HSE06-D3(BJ)//r2SCAN+rVV10 run on amorphous SiO₂ with a surface concentration of 1.4 free –OH sites/nm², etch step (*O)3Si(OH) + H2O(g) + H2O(g) → (*O)2Si(OH)2 + *OH + H2O(g) (H2O breaking the Si-O back bond, with a second H2O as the proton's relay), surface Si with pre-reaction bonds to O of 1.62, 1.64, 1.64 and 1.66 Å, of which the 1.66 Å one breaks, lateral cell area 1.45 nm² (remark: one patch of a glass that a learned potential made; one site of one small amorphous model; the surface is metastable, as it has a lower form) finished: lowest unoccupied energy level of the slab relative to vacuum after the reaction step and removal of any gaseous product = -1.70 eV
r2SCAN+rVV10 run on otherwise H-terminated 4H-SiC(112̄0), reaction SiH2Cl* + H* → SiH2* + HCl(g) (elimination from an adsorbed fragment; the group's Cl leaves with the other site's H) at two bonded surface atoms (Si-SiH2Cl and C-H), 1.07 nm² supercell (remark: its k-points omit Γ, so the gap may be too wide; the reference surface relaxed to a lower form) finished: slab LUMO energy relative to vacuum after the reaction step (any gaseous product removed) = -1.92 eV
HSE06-D3(BJ)//r2SCAN+rVV10 run on hydroxylated α-Al₂O₃(0001), with 15.3 bridging OH per nm², reaction O-H* + SnMe4 → O-SnMe3* + CH4 (first ligand exchange), 1.37 nm² supercell finished: slab LUMO energy relative to vacuum after the reaction step (any gaseous product removed) = -0.81 eV